First-principles data

compound & system & method & remark & result \\
\hline
H-free amorphous silicon oxycarbide with 9 at.% C (Si$_{42}$C$_{10}$O$_{64}$ model) & one NH3 molecule, at one cell's bottleneck, in a ring of 9 Si, 2 C and 7 O atoms, centred 1.57 Å from the nearest atom of the undisturbed glass, closest contact H to O 1.70 Å & transition-state theory on r2SCAN+rVV10 & not checked against measurements; the glass is a bond-switching model; for the intact gas, which may also react with the glass; uncertain by an order of magnitude or more; a real film may be far more permeable & decadic logarithm of the gas permeability coefficient in mol·m⁻¹·s⁻¹·Pa⁻¹ for that cell at infinite dilution and 200 °C -36.9; decadic logarithm of the gas permeability coefficient in mol·m⁻¹·s⁻¹·Pa⁻¹ for that cell at infinite dilution and 400 °C -30.8; decadic logarithm of the gas permeability coefficient in mol·m⁻¹·s⁻¹·Pa⁻¹ for that cell at infinite dilution and 900 °C -24.6 \\
organosilicate glass (SiCOH) with two methyl groups to three Si (modelled as Si27C18O45H54) & one N2 molecule & transition-state theory on r2SCAN on r2SCAN+rVV10 geometries & not checked against measurements; the glass is a bond-switching model; uncertain by an order of magnitude or more; a real film may be far more permeable; in some cells the top is approximate, as no saddle converged, or the gas only turns or shifts at the saddle, or what the saddle joins is unconfirmed, or one of the path's saddles is unconfirmed, so the barrier may be too low & median log10 gas permeability over 5 cells (mol·m⁻¹·s⁻¹·Pa⁻¹, dilute limit, 25 °C) -21.1; median log10 gas permeability over 5 cells (mol·m⁻¹·s⁻¹·Pa⁻¹, dilute limit, 200 °C) -18.6; median log10 gas permeability over 5 cells (mol·m⁻¹·s⁻¹·Pa⁻¹, dilute limit, 400 °C) -17.2 \\
borophosphosilicate glass (Si$_{28}$B$_{6}$P$_{4}$O$_{75}$, B:P:Si = 3:2:14) & one H2O molecule & transition-state theory on PBE0-D3(BJ) on r2SCAN+rVV10 geometries & not checked against measurements; the glass is a bond-switching model; may hold only below about 10^2 Pa; uncertain by an order of magnitude or more; a real film may be far more permeable; in some cells a lower path may be missing & median log10 gas permeability over 5 cells (mol·m⁻¹·s⁻¹·Pa⁻¹, dilute limit, 25 °C) -19.2 \\
amorphous SiCN:H dielectric whose H atomic fraction is 39% (represented by Si$_{36}$N$_{22}$C$_{28}$H$_{54}$) & one H2O molecule, at one cell's bottleneck, centred 2.03 Å from the nearest atom of the undisturbed glass, closest contact H to H 1.46 Å & transition-state theory on r2SCAN+rVV10 & not checked against measurements; the glass is a bond-switching model; may hold only below about 10^3 Pa; for the intact gas, which may also react with the glass; uncertain by an order of magnitude or more; a real film may be far more permeable & decadic logarithm of the gas permeability coefficient in mol·m⁻¹·s⁻¹·Pa⁻¹ for that cell at infinite dilution and 25 °C -12.5 \\
amorphous phase of Si$_{4}$O$_{5}$N$_{2}$ & one He atom, at one cell's bottleneck, in a ring of 7 Si, 3 N and 4 O atoms, centred 2.21 Å from the nearest atom of the undisturbed glass, closest contact He to O 2.33 Å & transition-state theory on r2SCAN+rVV10 & not checked against measurements; a learned potential made the glass; uncertain by an order of magnitude or more; a real film may be far more permeable & decadic logarithm of the gas permeability coefficient in mol·m⁻¹·s⁻¹·Pa⁻¹ for that cell at infinite dilution and 25 °C -16.8; decadic logarithm of the gas permeability coefficient in mol·m⁻¹·s⁻¹·Pa⁻¹ for that cell at infinite dilution and 200 °C -15.4; decadic logarithm of the gas permeability coefficient in mol·m⁻¹·s⁻¹·Pa⁻¹ for that cell at infinite dilution and 400 °C -14.7; decadic logarithm of the gas permeability coefficient in mol·m⁻¹·s⁻¹·Pa⁻¹ for that cell at infinite dilution and 900 °C -13.9 \\
low-density amorphous SiO$_{2}$ network & one NH3 molecule, at one cell's bottleneck, in a ring of 8 Si and 8 O atoms, centred 2.74 Å from the nearest atom of the undisturbed glass, closest contact H to O 2.21 Å & transition-state theory on r2SCAN+rVV10 & not checked against measurements; the glass is a bond-switching model; the top is approximate, as no saddle converged; uncertain by an order of magnitude or more; a real film may be far more permeable & decadic logarithm of the gas permeability coefficient in mol·m⁻¹·s⁻¹·Pa⁻¹ for that cell at infinite dilution and 200 °C -13.6; decadic logarithm of the gas permeability coefficient in mol·m⁻¹·s⁻¹·Pa⁻¹ for that cell at infinite dilution and 400 °C -13.8; decadic logarithm of the gas permeability coefficient in mol·m⁻¹·s⁻¹·Pa⁻¹ for that cell at infinite dilution and 900 °C -13.8 \\
hydrogenated a-Si containing 10 atomic percent hydrogen (represented by H$_{12}$Si$_{108}$) & one Ne atom, at one cell's bottleneck, in a ring of 8 Si atoms, centred 1.15 Å from the nearest atom of the undisturbed glass, closest contact Ne to H 2.02 Å & transition-state theory on r2SCAN+rVV10 & not checked against measurements; a learned potential made the glass; the top is approximate, as no saddle converged; uncertain by an order of magnitude or more; a real film may be far more permeable & decadic logarithm of the gas permeability coefficient in mol·m⁻¹·s⁻¹·Pa⁻¹ for that cell at infinite dilution and 25 °C -51.0; decadic logarithm of the gas permeability coefficient in mol·m⁻¹·s⁻¹·Pa⁻¹ for that cell at infinite dilution and 200 °C -37.4; decadic logarithm of the gas permeability coefficient in mol·m⁻¹·s⁻¹·Pa⁻¹ for that cell at infinite dilution and 400 °C -30.5 \\
amorphous AlN & one He atom & transition-state theory on r2SCAN on r2SCAN+rVV10 geometries & not checked against measurements; a learned potential made the glass; uncertain by an order of magnitude or more; a real film may be far more permeable; in some cells counted from a lower form of the glass & median log10 gas permeability over 5 cells (mol·m⁻¹·s⁻¹·Pa⁻¹, dilute limit, 25 °C) -56.5; median log10 gas permeability over 5 cells (mol·m⁻¹·s⁻¹·Pa⁻¹, dilute limit, 200 °C) -40.6; median log10 gas permeability over 5 cells (mol·m⁻¹·s⁻¹·Pa⁻¹, dilute limit, 400 °C) -32.6 \\
amorphous phase of HfSiO$_{4}$ & one Ar atom, at one cell's bottleneck, in a ring of 3 Hf, 2 Si and 5 O atoms, centred 2.04 Å from the nearest atom of the undisturbed glass, closest contact Ar to O 2.58 Å & transition-state theory on r2SCAN+rVV10 & not checked against measurements; a learned potential made the glass; uncertain by an order of magnitude or more; a real film may be far more permeable & decadic logarithm of the gas permeability coefficient in mol·m⁻¹·s⁻¹·Pa⁻¹ for that cell at infinite dilution and 25 °C -52.4; decadic logarithm of the gas permeability coefficient in mol·m⁻¹·s⁻¹·Pa⁻¹ for that cell at infinite dilution and 200 °C -38.4; decadic logarithm of the gas permeability coefficient in mol·m⁻¹·s⁻¹·Pa⁻¹ for that cell at infinite dilution and 400 °C -31.2; decadic logarithm of the gas permeability coefficient in mol·m⁻¹·s⁻¹·Pa⁻¹ for that cell at infinite dilution and 900 °C -24.0 \\
hydrogenated amorphous silicon carbonitride (SiCN:H) with 21% H (modelled as Si46N32C26H28) & one Ne atom & transition-state theory on PBE0-D3(BJ) on r2SCAN+rVV10 geometries & not checked against measurements; the glass is a bond-switching model; uncertain by an order of magnitude or more; a real film may be far more permeable; in some cells the top is approximate, as no saddle converged & median log10 gas permeability over 5 cells (mol·m⁻¹·s⁻¹·Pa⁻¹, dilute limit, 25 °C) -31.7; median log10 gas permeability over 5 cells (mol·m⁻¹·s⁻¹·Pa⁻¹, dilute limit, 200 °C) -25.1; median log10 gas permeability over 5 cells (mol·m⁻¹·s⁻¹·Pa⁻¹, dilute limit, 400 °C) -21.8 \\
glassy phosphosilicate network of composition Si$_{32}$P$_{4}$O$_{74}$ with 0.125 P atoms per Si & one triplet O2 molecule, at one cell's bottleneck, centred 2.11 Å from the nearest atom of the undisturbed glass, closest contact O to O 2.49 Å & transition-state theory on r2SCAN+rVV10 & not checked against measurements; the glass is a bond-switching model; the search can miss sites where the gas takes an electron or reacts; uncertain by an order of magnitude or more; a real film may be far more permeable & decadic logarithm of the gas permeability coefficient in mol·m⁻¹·s⁻¹·Pa⁻¹ for that cell at infinite dilution and 25 °C -25.0; decadic logarithm of the gas permeability coefficient in mol·m⁻¹·s⁻¹·Pa⁻¹ for that cell at infinite dilution and 200 °C -21.3; decadic logarithm of the gas permeability coefficient in mol·m⁻¹·s⁻¹·Pa⁻¹ for that cell at infinite dilution and 400 °C -19.3; decadic logarithm of the gas permeability coefficient in mol·m⁻¹·s⁻¹·Pa⁻¹ for that cell at infinite dilution and 900 °C -17.3 \\
Si$_{32}$C$_{16}$O$_{48}$H$_{32}$ model of organosilicate glass (SiCOH) in which one bridge in four is CH$_{2}$ & one Xe atom, at one cell's bottleneck, in a ring of 8 Si, 2 C and 6 O atoms, centred 1.61 Å from the nearest atom of the undisturbed glass, closest contact Xe to O 2.93 Å & transition-state theory on r2SCAN+rVV10 & not checked against measurements; the glass is a bond-switching model; may hold only below about 10^4 Pa; uncertain by an order of magnitude or more; a real film may be far more permeable & decadic logarithm of the gas permeability coefficient in mol·m⁻¹·s⁻¹·Pa⁻¹ for that cell at infinite dilution and 25 °C -38.3 \\
hydrogenated amorphous carbon (a-C:H, 36 at.% H, C$_{96}$H$_{54}$ cell) & one Ar atom, at one cell's bottleneck, centred 1.46 Å from the nearest atom of the undisturbed glass, closest contact Ar to H 1.93 Å & transition-state theory on r2SCAN+rVV10 & not checked against measurements; the glass is a bond-switching model; uncertain by an order of magnitude or more; a real film may be far more permeable & decadic logarithm of the gas permeability coefficient in mol·m⁻¹·s⁻¹·Pa⁻¹ for that cell at infinite dilution and 25 °C -65.8; decadic logarithm of the gas permeability coefficient in mol·m⁻¹·s⁻¹·Pa⁻¹ for that cell at infinite dilution and 200 °C -46.8; decadic logarithm of the gas permeability coefficient in mol·m⁻¹·s⁻¹·Pa⁻¹ for that cell at infinite dilution and 400 °C -37.2 \\
amorphous phase of Al$_{2}$O$_{3}$ & one Kr atom, at one cell's bottleneck, centred 1.73 Å from the nearest atom of the undisturbed glass, closest contact Kr to O 2.57 Å & transition-state theory on r2SCAN+rVV10 & not checked against measurements; a learned potential made the glass; bonds of the glass change; the gas only turns or shifts at the saddle; one of the path's saddles is unconfirmed, so the barrier may be too low; a lower path may be missing; uncertain by an order of magnitude or more; a real film may be far more permeable & decadic logarithm of the gas permeability coefficient in mol·m⁻¹·s⁻¹·Pa⁻¹ for that cell at infinite dilution and 25 °C -133.3; decadic logarithm of the gas permeability coefficient in mol·m⁻¹·s⁻¹·Pa⁻¹ for that cell at infinite dilution and 200 °C -89.4; decadic logarithm of the gas permeability coefficient in mol·m⁻¹·s⁻¹·Pa⁻¹ for that cell at infinite dilution and 400 °C -67.1 \\
amorphous phase of HfO$_{2}$ & one Ar atom, at one cell's bottleneck, in a ring of 4 Hf and 4 O atoms, centred 2.03 Å from the nearest atom of the undisturbed glass, closest contact Ar to O 2.41 Å & transition-state theory on r2SCAN+rVV10 & not checked against measurements; a learned potential made the glass; bonds of the glass change; a lower path may be missing; uncertain by an order of magnitude or more; a real film may be far more permeable & decadic logarithm of the gas permeability coefficient in mol·m⁻¹·s⁻¹·Pa⁻¹ for that cell at infinite dilution and 25 °C -85.6; decadic logarithm of the gas permeability coefficient in mol·m⁻¹·s⁻¹·Pa⁻¹ for that cell at infinite dilution and 200 °C -59.4; decadic logarithm of the gas permeability coefficient in mol·m⁻¹·s⁻¹·Pa⁻¹ for that cell at infinite dilution and 400 °C -46.0 \\
fluorosilicate glass (SiOF) with 7% F (modelled as Si36F8O68) & one HF molecule, at one cell's bottleneck, in a ring of 7 Si and 7 O atoms, centred 2.06 Å from the nearest atom of the undisturbed glass, closest contact H to O 1.77 Å & transition-state theory on r2SCAN+rVV10 & not checked against measurements; the glass is a bond-switching model; may hold only below about 10^4 Pa; uncertain by an order of magnitude or more; a real film may be far more permeable & decadic logarithm of the gas permeability coefficient in mol·m⁻¹·s⁻¹·Pa⁻¹ for that cell at infinite dilution and 25 °C -14.9 \\